{"compound": "monoclinic SiGeN2O", "space_group": "P2_1, #4", "method": "r2SCAN", "density [g/cm³]": 3.755, "mean distance to the nearest neighbour [Å]": 1.691, "lattice constant a [Å]": 5.355, "lattice constant b [Å]": 4.980, "lattice constant c [Å]": 5.372, "β of the conventional cell [°]": 116.7}
{"compound": "cubic RuSnGe", "space_group": "F-43m, #216", "method": "r2SCAN", "density [g/cm³]": 8.438, "mean distance to the nearest neighbour [Å]": 2.654, "lattice constant a [Å]": 6.128, "mean distance from the Ru site to its 8 nearest neighbours [Å]": 2.654}